At the B2GP-PLYP-D3(BJ)//ωB97X-D3(BJ) level, the gas-phase dissociative electron attachment e⁻ + c-C5HF7 → C5F7⁻ (SMILES FC1=[C]C(F)(F)C(F)(F)C1(F)F) + H (parent molecule: 1,3,3,4,4,5,5-heptafluorocyclopentene) (remark: not checked against measurements) shows a 0 K thermochemical limit for the reaction of 1.61 eV.
According to CCSD(T)//ωB97X-D3(BJ), the gas-phase dissociative ionization e⁻ + AuCl(CNMe) → AuCl⁺ + CNMe + 2 e⁻ (CNMe: methyl isocyanide) (remark: not checked against measurements) has a 0 K thermochemical limit for the reaction of 13.21 eV.
At the B2GP-PLYP-D3(BJ)//ωB97X-D3(BJ) level, the reaction Ir(O2CH)(g) + e⁻ → Ir⁺(g) + O2CH⁻(g) + e⁻ (remark: not checked against measurements; a ground state's spin is unsure) shows a 0 K thermochemical limit for the reaction of 8.47 eV.
According to r2SCAN-D4//ωB97X-D3(BJ), the gas-phase dissociative ionization e⁻ + TeO(OH)2 → Te(OH)2⁺ + O + 2 e⁻ (remark: not checked against measurements) has a 0 K thermochemical limit for the reaction of 12.54 eV.
According to r2SCAN-D4//ωB97X-D3(BJ), the gas-phase dissociative ionization e⁻ + HfCp2(NH2)2 → HfCp2(NH2)⁺ + NH2 + 2 e⁻ (remark: not checked against measurements) has a 0 K thermochemical limit for the reaction of 8.93 eV.
According to CCSD(T)//ωB97X-D3(BJ), the gas-phase ion-pair formation e⁻ + InMe(NMe2) → In(NMe2)⁺ + CH3⁻ + e⁻ (remark: not checked against measurements) has a 0 K thermochemical limit for the reaction of 7.65 eV.
At the r2SCAN-D4//ωB97X-D3(BJ) level, the gas-phase dissociative ionization e⁻ + Cu(NMe2) → Cu⁺ + NMe2 + 2 e⁻ (remark: not checked against measurements) shows a 0 K thermochemical limit for the reaction of 10.17 eV.
According to B2GP-PLYP-D3(BJ)//ωB97X-D3(BJ), the gas-phase ion-pair formation e⁻ + Si(vinyl)F2 → Si(vinyl)F⁺ + F⁻ + e⁻ (remark: not checked against measurements) has a 0 K thermochemical limit for the reaction of 10.32 eV.
According to ωB97M-V//ωB97X-D3(BJ), e + SiF(OH)3 → F + Si(OH)3+ + 2e (dissociative ionization, gas phase) (remark: not checked against measurements) has a 0 K thermochemical limit for the reaction of 13.66 eV.
According to CCSD(T)//ωB97X-D3(BJ), dissociative electron attachment to gas-phase Si(O)H(OH) yielding SiO(OH)⁻ + H (remark: not checked against measurements) has a 0 K thermochemical limit for the reaction of 1.16 eV.
According to r2SCAN-D4//ωB97X-D3(BJ), the Cl⁻ + CH⁺ ion-pair channel of gas-phase CHCl under electron impact (remark: not checked against measurements; a ground state's spin is unsure) has a 0 K thermochemical limit for the reaction of 11.69 eV.
According to PBE0-D3(BJ)//ωB97X-D3(BJ), the gas-phase dissociative ionization e⁻ + GeMe2I → GeMe2 + I⁺ + 2 e⁻ (remark: not checked against measurements; a structure keeps a stray imaginary mode) has a 0 K thermochemical limit for the reaction of 12.45 eV.
At the r2SCAN-D4//ωB97X-D3(BJ) level, dissociative electron capture by Mo(C2H4) in the gas phase to form Mo⁻ and C2H4 (remark: not checked against measurements) shows a 0 K thermochemical limit for the reaction of 0.56 eV.
At the r2SCAN-D4//ωB97X-D3(BJ) level, the gas-phase dissociative electron attachment e⁻ + TiHCl3 → TiHCl2⁻ + Cl (remark: not checked against measurements) shows a 0 K thermochemical limit for the reaction of 2.76 eV.
At the PBE0-D3(BJ)//ωB97X-D3(BJ) level, the gas-phase dissociative electron attachment e⁻ + AlMe(dmae) → Al(dmae) + CH3⁻ (dmae: 2-dimethylaminoethoxo) (remark: not checked against measurements) shows a 0 K thermochemical limit for the reaction of 1.96 eV.
According to ωB97M-V//ωB97X-D3(BJ), the gas-phase ion-pair formation e⁻ + RhCp(NMe3) → Rh(NMe3)⁺ + Cp⁻ + e⁻ (remark: not checked against measurements; a ground state's spin is unsure) has a 0 K thermochemical limit for the reaction of 7.23 eV.